{"compound": "rebonded SB steps on clean Si(001)-(2×1)", "system": "reaction SiH3Cl(g) → SiH2Cl* + H* (dissociative adsorption) at two neighbouring rebonded atoms at a step's foot (bare Si and bare Si), in-plane supercell area 4.73 nm²", "method": "HSE06-D3(BJ)//r2SCAN+rVV10", "remark": "not checked against measurements; the steps were kept buckled, though a level form with spins is lower in some methods", "adsorption energy before reaction (negative if bound) [eV]": -0.61}
{"compound": "slab model of the monoclinic HfO2 (-111) surface (P21/c, free-standing, 8 cation layers)", "system": "adsorbate density 4 H2O/44 Å² on each face", "method": "r2SCAN+rVV10", "remark": "not checked against measurements", "energy relative to the bulk monoclinic (P21/c) phase and free H2O at 0 K [meV per cation]": -67.6}
{"compound": "zinc-blende BP", "space_group": "#216", "system": "Sn_{P}", "method": "HSE06", "distance from the Sn atom to its nearest neighbour, B (charge 0) [Å]": 2.14, "displacement of the Sn atom from the lattice site (charge 0) [Å]": 0.04, "distance from the Sn atom to its nearest neighbour, B (charge -1) [Å]": 2.15, "displacement of the Sn atom from the lattice site (charge -1) [Å]": 0.00}
{"compound": "a-InGaZnO (In:Ga:Zn = 10:1:1)", "system": "12 O atoms (those within 4 Å of the defect) at interstitial H (charge -1; as H on metal; nearest metals In at 2.0 Å, In at 2.0 Å, In at 2.5 Å, In at 3.0 Å and Zn at 3.1 Å)", "method": "r²SCAN", "remark": "not checked against measurements; a learned potential made the glass; usually not the lowest form at this charge; without the cell's charged background, about 0.2 eV higher per unit of positive charge", "mean initial-state O 1s binding-energy shift (relative to the same atoms without the defect) [eV]": -0.15}
{"compound": "unsaturated Si bond on an Si atom bonded to one Ge, one O and one Si near the interface of HfO2/SiO2 on Si0.75Ge0.25(001) with the in-plane lattice constant of Si", "system": "0.6 Å into the Si0.75Ge0.25 from interface 1, the upper (001) face of Si0.75Ge0.25 against SiO2, total charge 0, reaction: Si• + HF → Si-F + H", "method": "r2SCAN+rVV10", "remark": "one path at one site in one model; the released atom ends up bonded, not free; not checked against measurements", "energy of the transition state relative to the neutral dangling bond alone and HF in the gas [eV]": 0.57, "energy of the final state relative to the neutral dangling bond alone and HF in the gas [eV]": -1.25, "reaction energy from separated reactants to separated products [eV]": -0.21}
{"compound": "BiPd2O4", "space_group": "#2", "system": "structure optimized with r2SCAN, axes chosen so that c > b > a", "method": "r2SCAN + Boltzmann transport with a constant mean free path", "remark": "not checked against measurements; it has a gap, or nearly one, in some functional, so may be no metal", "transverse orbital magnetoresistance Δρ/ρ (averaged over three axes, with field times mean free path at 100 T nm) [%]": 1.6, "transverse orbital magnetoresistance Δρ/ρ (averaged over three axes, with field times mean free path at 1000 T nm) [%]": 51, "longitudinal orbital magnetoresistance Δρ/ρ (averaged over three axes, with field times mean free path at 100 T nm) [%]": 0.90, "longitudinal orbital magnetoresistance Δρ/ρ (averaged over three axes, with field times mean free path at 1000 T nm) [%]": 22}
{"compound": "gas-phase dissociative electron attachment e⁻ + Cr(acac)2 → Cr(acac)⁻ + acac", "system": "acac: acetylacetonato", "method": "ωB97M-V//ωB97X-D3(BJ)", "remark": "not checked against measurements", "thermochemical threshold energy at 0 K [eV]": 4.94}
{"compound": "gas-phase dissociative ionization e⁻ + HfCp2Me2 → HfCp2Me⁺ + CH3 + 2 e⁻", "method": "r2SCAN-D4//ωB97X-D3(BJ)", "remark": "not checked against measurements", "thermochemical threshold energy at 0 K [eV]": 8.37}
{"compound": "Pca2_1 ZrO2 (011) slab in vacuum (4 cation layers)", "system": "polar axis: c, supercell: 1x2, area: 76 Å², O²⁻ moved from − face to + face: 1 per supercell, face signs: as-cut polarization", "method": "r2SCAN+rVV10", "remark": "not checked against measurements", "energy of the crystal that it was cut from relative to the bulk monoclinic (P21/c) phase [meV per cation]": 34.8}
{"compound": "gas-phase ligand exchange between TiI4 and Al(CH3)2Cl to form TiClI3 and Al(CH3)2I", "method": "collision-limit rate theory on ωB97M-V//ωB97X-D3(BJ)", "remark": "not checked against measurements; no saddle was found, and the real rate may be far lower", "log10 of an upper bound on the reaction probability per collision (100 °C, high-pressure limit)": -0.1, "log10 of an upper bound on the reaction probability per collision (200 °C, high-pressure limit)": -0.1, "log10 of an upper bound on the reaction probability per collision (300 °C, high-pressure limit)": -0.1, "log10 of an upper bound on the reaction probability per collision (400 °C, high-pressure limit)": -0.1}
{"compound": "CuAl2", "space_group": "#140", "system": "suspended (110)-oriented film, 0.71 nm in thickness,, 7-atomic-layer slab, Al-terminated on both sides, unrelaxed spacing of 0.77 Å to the subsurface Cu layer", "method": "r²SCAN", "density of states at the Fermi level [states/(eV atom)]": 0.364}
{"compound": "amorphous Ga-Zn oxide (Ga:Zn = 1:5)", "system": "O atom (bonded to 4 Zn; 3.04 Å from the defect) at interstitial H (charge +1; as a hydroxyl; nearest metals Zn at 2.4 Å, Zn at 2.6 Å, Zn at 2.6 Å, Zn at 2.6 Å and Zn at 2.7 Å)", "method": "LAK on r2SCAN geometries", "remark": "such values missed their lab check; a learned potential made the glass; the sign means little, as η is near 1", "quadrupole coupling C_Q of ¹⁷O [MHz]": -2.10}
{"compound": "displacement of 2 H2O from aqueous [Co(C2O4)(H2O)4] by C2O4²⁻ to form [Co(C2O4)2(H2O)2]²⁻", "system": "ligand, in any protonation state: oxalate", "method": "r2SCAN-D4/SMD//B3LYP-D4 with 12 explicit outer waters", "remark": "the same calculation in ωB97M-V/SMD missed its lab check; the method's mean absolute error on like measurements is 1.9 log units", "log10 of the binding constant at 25 °C": 1.7}
{"compound": "gas-phase reaction La(thd)3 → La(thd)2 + thd", "system": "thd: 2,2,6,6-tetramethyl-3,5-heptanedionato", "method": "a collision-limit estimate on ωB97M-V//PBE0-D3(BJ)", "remark": "not checked against measurements; the functionals disagree widely", "log10 of an upper bound on the high-pressure rate constant in s⁻¹ (200 °C)": -35.9, "log10 of an upper bound on the high-pressure rate constant in s⁻¹ (300 °C)": -25.7, "log10 of an upper bound on the high-pressure rate constant in s⁻¹ (400 °C)": -18.6}
{"compound": "Sr single atom on pristine 1H-phase MoS2 monolayer, free-standing", "system": "at its adsorption site", "method": "r2SCAN+rVV10", "remark": "the spin state depends on the k-mesh", "Hirshfeld moment of Sr [μB]": 0.02, "net spin moment [μB]": 2}
{"compound": "dissociation of gas-phase TaF3Cl⁺ into TaF3⁺ and Cl", "method": "ωB97M-V//ωB97X-D3(BJ)", "remark": "not checked against measurements", "dissociation energy at 0 K [eV]": 4.82}
{"compound": "CH3N(CH)CH/Ir(111)", "method": "optB88-vdW//rev-vdW-DF2", "remark": "the same calculation in rev-vdW-DF2 missed its lab check", "formation energy (against CH4(g), NH3(g) and H2(g)) [eV]": 2.39}
{"compound": "ZnBr2(a) → ZnBr(a) + Br(a) on the Mo(110) facet", "method": "harmonic transition-state theory on r2SCAN+rVV10//rev-vdW-DF2", "remark": "the same calculation in rev-vdW-DF2 missed its lab check on barriers; no saddle, as the path falls straight to the products; a reactant or product has no intact minimum", "log10 of the backward rate constant in s⁻¹ (300 °C, per site at unit coverages)": 7.6}
{"compound": "wurtzite AlN with Ga on 16.7% of the cation sites and Y on 16.7% of the cation sites", "system": "stress-free, one quasi-random Al32Ga8Y8N48 cell, single domain", "method": "r2SCAN+rVV10", "remark": "not checked against measurements", "elastic constant C11 [GPa]": 307, "elastic constant C12 [GPa]": 139, "elastic constant C13 [GPa]": 116, "elastic constant C33 [GPa]": 294, "elastic constant C44 [GPa]": 90}
{"compound": "β-Si3N4(0001) covered with NH2 (6.0 nm⁻²) and NH (6.0 nm⁻²)", "system": "band of the symmetric C-H stretch of CH3 bonded to N (mixed with the C-H stretch of CH2 bonded to C and N; one mode per cell) at the reacting site after the step N-H* + Hf(NEtMe)4 → N-Hf(NEtMe)3* + HNEtMe, 1.5 nm² per periodic cell", "method": "r2SCAN+rVV10", "remark": "the product may have lower forms", "mean length of the stretching bonds [Å]": 1.103, "Cartesian force constant between the bond's two atoms (along the bond) [eV/Å²]": 26.8, "share of the named motion in the band [%]": 78}
{"compound": "monoclinic (P21/c) ZrO2 with Cd on 3.12% of the cation sites and compensating vacancies on 1.56% of the O sites", "system": "stress-free, one quasi-random Zr31CdO63 cell", "method": "PBEsol", "remark": "not checked against measurements", "energy relative to the polar Pca21 phase [meV per formula unit]": -50.5}
{"compound": "gaseous Zn(NEtMe)", "system": "name: (ethylmethylamido)zinc", "method": "binary-encounter-Bethe (BEB) theory on Hartree-Fock orbitals with an ωB97M-V threshold", "remark": "not checked against measurements", "peak total electron-impact ionization cross section [Å²]": 13.5, "electron energy at the peak of the ionization cross section [eV]": 75}
{"compound": "adsorbed NH3 on the (111) surface of rhodium", "system": "slab cell with a surface area of 1.01 nm²", "method": "rev-vdW-DF2", "work function (1.0 per nm²) [eV]": 4.49, "mean Bader charge per adsorbate (1.0 per nm²) [e]": 0.19, "work function (2.0 per nm²) [eV]": 3.75, "mean Bader charge per adsorbate (2.0 per nm²) [e]": 0.16, "work function (3.0 per nm²) [eV]": 3.20, "mean Bader charge per adsorbate (3.0 per nm²) [e]": 0.13}
{"compound": "rutile TiO2 supercell (8 formula units) with 1 Al and 1 Ta substituting for Ti atoms", "system": "most stable configuration found, (001)-oriented film, -2% in-plane biaxial strain, Cm symmetry, axes of the ideal rutile cell, a ≤ b, monodomain, fixed strain, 0 K", "method": "r2SCAN+rVV10 with PBEsol's Born charges and ε∞", "remark": "this method missed its lab check; the cell is polar, so this may be a frozen ferroelectric's response; undoped rutile TiO2 comes out much too soft", "mean static permittivity": 109, "static permittivity normal to the film": 85.8, "static permittivity along a": 121, "static permittivity along b": 121, "static permittivity along c": 85.8}
{"compound": "W/a-HfO2/W junction with (110)-oriented electrodes", "system": "Hf atom (bonded to 4 O at 1.99 to 2.44 Å and 3 W at 2.92 to 3.69 Å; 2.7 Å into the amorphous HfO2 from the electrode's outer plane) in a stack", "method": "r2SCAN ΔSCF", "remark": "atoms' shifts narrowly missed their lab check; one small model of the interface; the stack has a lower, rebuilt form; a final state screened by an electron from the metal, up to 1 eV under the poorly screened one; the shift's zero is unsure by a few tenths of an eV; the frozen core made Hf's shifts 21% too large in test molecules", "core-level Hf 4f binding-energy shift (relative to the mean line 3 to 5.5 Å from the metal in the amorphous HfO2) [eV]": -0.77}
{"compound": "gas-phase electron-impact dissociative ionization e + B(NH2)2 → B(NH2)⁺ + NH2 + 2e", "method": "PBE0-D3(BJ)//ωB97X-D3(BJ)", "remark": "not checked against measurements", "thermochemical threshold energy at 0 K [eV]": 12.94}
{"compound": "gas-phase reaction NbCl4(NHtBu) → NbCl4 + NHtBu", "method": "ωB97M-V//PBE0-D3(BJ)", "remark": "not checked against measurements", "bond dissociation enthalpy at 298 K [kJ/mol]": 247.4, "Gibbs energy of reaction at 298 K and 1 bar [kJ/mol]": 190, "Gibbs energy of reaction at 500 K and 1 bar [kJ/mol]": 149, "Gibbs energy of reaction at 700 K and 1 bar [kJ/mol]": 110}
{"compound": "AlF adsorbed on Al-terminated Al3Ti(110)", "method": "detailed balance with unit sticking on optB88-vdW//rev-vdW-DF2", "remark": "the same calculation in rev-vdW-DF2 missed its lab check on binding energies", "log10 of the desorption rate constant in s⁻¹ (200 °C)": -2.7, "log10 of the desorption rate constant in s⁻¹ (300 °C)": 0.4, "log10 of the desorption rate constant in s⁻¹ (400 °C)": 2.6}
{"compound": "Y- and Ta-codoped o-ZrO2 (Pca2₁), Y at 3.12% and Ta at 3.12% of the cation sublattice", "system": "zero stress, single Zr30YTaO64 SQS, single domain, axis 1 ∥ long axis, axis 3 ∥ P (fluorite reference)", "method": "LDA", "remark": "not checked against measurements", "elastic constant C11 [GPa]": 398, "elastic constant C22 [GPa]": 391, "elastic constant C33 [GPa]": 368, "elastic constant C23 [GPa]": 132, "elastic constant C13 [GPa]": 127, "elastic constant C12 [GPa]": 164}
{"compound": "HCl-modified hydroxylated α-cristobalite SiO2(101), starting from 4.9 single silanols per nm² and adsorbing 3.7 HCl per nm²", "system": "reaction HCl(g) → HCl(surface, split or whole), 1.63 nm² slab cell", "method": "HSE06//r2SCAN+rVV10", "remark": "not checked against measurements", "mean reaction energy (from zero up to this coverage) [eV]": -0.34, "mean reaction energy (from 2.5 per nm² up to this coverage) [eV]": -0.26}
{"compound": "bare Pt(111)", "system": "MoO2Cl2 adsorbed on a full inhibitor layer of 3-hexyne (bound by hexyne → C6H9* + ½ H2; 3.0 per nm²), less one molecule per cell,, 1.67 nm² cell", "method": "transition-state theory on optB88-vdW//r2SCAN+rVV10", "remark": "not checked against measurements; with estimated vibrations", "Arrhenius activation energy of molecular desorption (400 °C) [eV]": 1.15, "log10 of the rate constant of molecular desorption in s⁻¹ (250 °C)": 6.3, "log10 of the rate constant of molecular desorption in s⁻¹ (400 °C)": 8.8, "log10 of the rate constant of molecular desorption in s⁻¹ (550 °C)": 10.3}
{"compound": "non-crystalline Ga-Zn oxide of metal composition Ga:Zn = 1:1", "system": "O atom (neighbours Ga at 1.82 Å (which has 4 O), Ga at 1.83 Å (4 O), Ga at 2.19 Å (5 O); 2.4 Å from the defect) at interstitial H (charge -1; as H on metal; nearest metals Ga at 1.6 Å, Ga at 2.2 Å, Ga at 3.0 Å, Zn at 3.1 Å and Zn at 3.3 Å)", "method": "HSE06 ΔSCF on r2SCAN geometries", "remark": "not checked against measurements; a learned potential made the glass; usually not the lowest form at this charge; without the cell's charged background, about 0.2 eV higher per unit of positive charge", "core-level O 1s binding-energy shift (relative to its element's mean in the defect-free film) [eV]": -0.20}